bare CoO(100), reaction CoCl2(NH3)2* + 2 H* (on O) → Co vacancy holding 2 H + CoCl2(NH3)2(g) at a top Co atom (originally bonded to 5 O), 1.42 nm² cell
functional: RPBE//r²SCAN+rVV10
remark: not checked against measurements; a structure isn't fully relaxed; another spin state is close in energy
energy cost of releasing the etch product from the surface into the gas phase: 0.40 eV

five-coordinate site of GaF3(01-12), reaction GaBr3* → Ga vacancy + GaBr3(g) at a top Ga atom (originally bonded to 5 F), periodic surface cell, 2.01 nm² in area
functional: r²SCAN+rVV10
remark: not checked against measurements; a state may be metastable
energy cost of releasing the etch product from the surface into the gas phase: 2.38 eV